First-principles data

crystal	symmetry	system	method	energy of formation [eV per atom]
TaGeC2	P3m1, #156	38% unlike-species pairs, P3m1 ordering	DFT-r2SCAN	0.22